DFT results

Calculations on a free-standing (011) slab of monoclinic (P21/c) Hf0.5Zr0.5O2 with 8 cation layers (alternating Hf/Zr planes, under +1.5% in-plane biaxial strain, no adsorbates) with one-shot HSE06 on r2SCAN+rVV10 orbitals and geometries (remark: not checked against measurements; the k-mesh can miss a band edge) yield an ionisation energy (face with the higher vacuum level) of 7.01 eV, an ionisation energy (face with the lower vacuum level) of 6.97 eV, an electron affinity (face with the higher vacuum level) of 1.74 eV, an electron affinity (face with the lower vacuum level) of 1.71 eV and a theoretical band gap (counting any surface states) of 5.27 eV. With r2SCAN+rVV10, we obtain for a free-standing (010) slab of monoclinic (P21/c) ZrO2 with 6 cation layers (H2O adsorbed on both faces, 2 per 27 Å² on each) (remark: not checked against measurements; sensitive to the arrangement of H; the k-mesh can miss a band edge) an ionisation energy (face with the higher vacuum level) of 6.12 eV, an ionisation energy (face with the lower vacuum level) of 5.58 eV, an electron affinity (face with the higher vacuum level) of 1.85 eV, an electron affinity (face with the lower vacuum level) of 1.31 eV and a theoretical band gap (counting any surface states) of 4.27 eV. With r2SCAN+rVV10, we obtain for a free-standing HfO2 slab (parent phase: tetragonal P42/nmc, orientation: (112), cation layers: 8) (Miller indices referred to a 3.6 × 3.6 × 5.2 Å cell, NH substituted for O, 3 per 36 Å² surface cell on each side) (remark: the same calculation in HSE06 missed its lab check; sensitive to the arrangement of H; the k-mesh can miss a band edge) an ionisation energy (from the bulk band edge, mean of both faces) of 5.51 eV. With r2SCAN+rVV10, we obtain for a free-standing (100) film of 6 cation layers cut from polar orthorhombic (Pca21) ZrO2 (polar axis c, 1×2 cell, bare, doped with 1 Ti for Zr per 51 Å² cell, dopants in the outermost cation layer) (remark: not checked against measurements; the k-mesh can miss a band edge) an ionisation energy (face near the dopants) of 8.36 eV, an ionisation energy (far face) of 7.50 eV, an electron affinity (face near the dopants) of 4.42 eV, an electron affinity (far face) of 3.57 eV and a theoretical band gap (counting any surface states) of 3.93 eV. With HSE06 on r2SCAN+rVV10 geometries, we obtain for a free-standing (110) film of 12 cation layers cut from zinc blende (F-43m) AlN (pristine surface, indexed using lattice parameters 4.4, 4.4 and 4.4 Å) (remark: not checked against measurements; the k-mesh can miss a band edge) an ionisation energy (mean of both faces) of 6.38 eV, an electron affinity (mean of both faces) of 2.33 eV and a theoretical band gap (counting any surface states) of 4.05 eV. With HSE06 on r2SCAN+rVV10 geometries, we obtain for a free-standing rutile (P42/mnm) TiO2(001) slab with 7 cation layers (bare surfaces) (remark: not checked against measurements; the k-mesh can miss a band edge) an ionisation energy (mean of both faces) of 6.77 eV, an electron affinity (mean of both faces) of 3.42 eV and a theoretical band gap (counting any surface states) of 3.35 eV. With one-shot HSE06 on r2SCAN+rVV10 orbitals and geometries, we obtain for c-CeO2(110) (fluorite, Fm-3m, free-standing slab, 8 cation layers) (HF adsorbed on both faces, 2 per 42 Å² on each) (remark: this method missed its lab check; sensitive to the arrangement of H; the k-mesh can miss a band edge) an ionisation energy (from the bulk band edge, face with the higher vacuum level) of 9.23 eV and an ionisation energy (from the bulk band edge, face with the lower vacuum level) of 7.33 eV. Calculations on a (001) slab in vacuum with 6 cation layers cleaved from bulk θ-Al2O3 (space group C2/m) (3 H2O adsorbed per side per 34 Å², (2×1) surface unit cell, indices of the 11.8 × 2.9 × 5.6 Å bulk cell) with one-shot HSE06 on r2SCAN+rVV10 orbitals and geometries (remark: this method missed its lab check; some molecules are loosely bound and turn easily; sensitive to the arrangement of H; the k-mesh can miss a band edge) yield an ionisation energy (from the bulk band edge, face with the higher vacuum level) of 8.23 eV and an ionisation energy (from the bulk band edge, face with the lower vacuum level) of 7.75 eV.